Simulation summary

gas-phase dissociative electron attachment e⁻ + InMe2(SiMe3) → InMe2 + SiMe3⁻; PBE0-D3(BJ)//ωB97X-D3(BJ) (remark: not checked against measurements); thermochemical threshold energy at 0 K 1.83 eV
a-InGaO (In:Ga = 1:2), O atom (bonded to 2 In and 1 Ga; 2.50 Å from the defect) at an O vacancy holding one H (charge -1; as H on metal; the missing O was bonded to 2 In and 1 Ga; nearest metals Ga at 1.5 Å, In at 2.0 Å, In at 2.4 Å, Ga at 3.0 Å and Ga at 3.4 Å); r²SCAN (remark: not checked against measurements; a learned potential made the glass; metals trap two of the electrons, and in HSE06 such forms are almost never as stable as charge +1; without the cell's charged background, about 0.2 eV higher per unit of positive charge; with the core hole its sign may differ); initial-state O 1s binding-energy shift (relative to its element's mean in the defect-free film) -0.17 eV; initial-state O 1s binding-energy shift (relative to the same atom without the defect) -0.29 eV
hydroxylated monoclinic ZrO2 (-111) surface with a bridging OH density of 4.5 nm⁻², reaction HfI4 → HfI3* + I*, 1.33 nm² cell; HSE06-D3(BJ)//r2SCAN+rVV10 (remark: not checked against measurements); reaction energy (from the separated reactants to the adsorbed products) -4.15 eV
α-quartz silicon dioxide, As-Mg pair (AsSi–MgSi), charge -1, atom: As with 4 O at 1.62 to 1.71 Å, part of the defect; r²SCAN; Bader charge of As (ground state) 2.77 e
W(110) with 3.5 Cl/nm² on the terrace, etch step *WO + *Cl → WOCl(g) (the W is an adatom, and takes Cl from the terrace), 1.13 nm² cell; RPBE//r2SCAN+rVV10 (remark: not checked against measurements); reaction energy (to the adsorbed products, before desorption) -0.88 eV; reaction energy (to the adsorbed product in its lowest form found) -1.03 eV
the gas-phase dissociation SiH2(CF3)⁺ (rearranged) → SiH(CF3)⁺ + H; ωB97M-V//ωB97X-D3(BJ) (remark: not checked against measurements); dissociation energy at 0 K 5.64 eV
the gas-phase dissociative electron attachment e⁻ + SnMe(NMe2)3 → SnMe(NMe2)2⁻ + NMe2; ωB97M-V//ωB97X-D3(BJ) (remark: not checked against measurements); thermochemical threshold energy at 0 K 0.55 eV
wurtzite GaN with 4.17% Er on the cation sublattice, stress-free, one quasi-random Ga46Er2N48 cell; r2SCAN+rVV10 (remark: this method missed its lab check); optical permittivity perpendicular to c 5.48; optical permittivity along c 5.63